Calculated properties

Q: What does r2SCAN give for Ni$_{5}$Si$_{2}$ (space group C2/c)?
A: The mean Bader charge on nickel atoms is -0.22 e and the mean Bader charge on silicon atoms is 0.54 e.

Task: estimate the r2SCAN result for V$_{3}$NiAu (space group I4mm).
Answer: mean Bader charge on vanadium atoms 0.47 e, mean Bader charge on nickel atoms -0.50 e and mean Bader charge on gold atoms -0.91 e

Task: estimate the r2SCAN result for LaY5Rh6 (space group Immm).
Answer: mean Bader charge on lanthanum atoms 1.28 e, mean Bader charge on yttrium atoms 1.62 e and mean Bader charge on rhodium atoms -1.56 e

Q: What does r2SCAN+U give for Tl$_{2}$AgCuF$_{8}$ (space group P$\bar{1}$)?
A: The mean Bader charge on thallium atoms is 1.71 e, the mean Bader charge on silver atoms is 0.83 e, the mean Bader charge on copper atoms is 1.40 e and the mean Bader charge on fluorine atoms is -0.71 e.

Q: What does r2SCAN give for Ba$_{2}$Rh$_{3}$IrSb$_{4}$ (space group P$\bar{4}$m2)?
A: The mean Bader charge on barium atoms is 1.27 e, the mean Bader charge on rhodium atoms is -0.71 e, the mean Bader charge on iridium atoms is -0.88 e and the mean Bader charge on antimony atoms is 0.12 e.

Q: What does r2SCAN give for CaRhTeO$_{6}$ (space group P$\bar{3}$1c)?
A: The mean Bader charge on calcium atoms is 1.68 e, the mean Bader charge on rhodium atoms is 1.66 e, the mean Bader charge on tellurium atoms is 3.36 e and the mean Bader charge on oxygen atoms is -1.12 e.

Task: estimate the r2SCAN result for LaMg4Pt2 (space group P42/mnm).
Answer: mean Bader charge on lanthanum atoms 1.54 e, mean Bader charge on magnesium atoms 1.43 e and mean Bader charge on platinum atoms -3.64 e

Task: estimate the r2SCAN+rVV10 result for CdCl$_{2}$·H$_{2}$O (space group Cmcm).
Answer: mean Bader charge on cadmium atoms 1.25 e, mean Bader charge on oxygen atoms -1.23 e, mean Bader charge on hydrogen atoms 0.63 e and mean Bader charge on chlorine atoms -0.64 e